We ran r²SCAN on Li$_5$Ca$_3$C$_6$N$_3$(CN$_2$) (Cm) and found that its magnetization M is 0.00 μ_B/atom.
We ran HSE06+D3 on PtBrCl (P-1) and found that its magnetization M is 0.00 μ_B/atom.
When Na$_3$GdMn$_2$O$_6$ (P-1) is calculated with r2SCAN+U+rVV10, the magnetization M is 0.00 μ_B/atom.
We ran HSE on BaTiS3 (C2221) and found that its magnetization M is 0.00 μ_B/atom.
When Ba$_3$Ca$_3$TlBi$_2$F (Amm2) is calculated with r2SCAN+rVV10, the magnetization M is 0.00 μ_B/atom.
We ran GGA-PBE on 1T-tantalum diselenide and found that its magnetization M is 0.00 μ_B/atom.
When Re3N (P-6m2) is calculated with r²SCAN, the magnetization M is 0.00 μ_B/atom.
We ran r2SCAN+rVV10 on LaMoBO$_6$ (P2$_1$) and found that its magnetization M is 0.00 μ_B/atom.
When trigonal TbPd2AgIn2 (P-3m1, trigonal) is calculated with GGA-PBE (remark: 4f moments left out), the magnetization M is 0.00 μ_B/atom.
We ran r²SCAN on Rb$_{17}$Gd$_5$O$_{16}$ (Cm) (remark: the magnetic order is undecided) and found that its magnetization M is 0.18 μ_B/atom.
We ran r²SCAN on K2NiH6 (Fm-3m) and found that its magnetization M is 0.00 μ_B/atom.
We ran r²SCAN on Nb7Ni6 (R-3m) and found that its magnetization M is 0.10 μ_B/atom.
When Co$_3$Ni (Pnma) is calculated with r²SCAN, the magnetization M is 1.54 μ_B/atom.
We ran r²SCAN on Na$_2$LiPO$_4$ (Pna2$_1$) and found that its magnetization M is 0.00 μ_B/atom.
When Ra$_2$SrTeO$_6$ (I4/m) is calculated with GGA-PBEsol, the magnetization M is 0.00 μ_B/atom.
We ran r2SCAN+rVV10 on irarsite (IrAsS) (P2$_1$3) and found that its magnetization M is 0.00 μ_B/atom.